r2SCAN+U predicts that γII-Li2FeSiO4 has a convex hull distance ΔE_hull of 6 meV per atom and a calculated density of 3.21 g/cm3.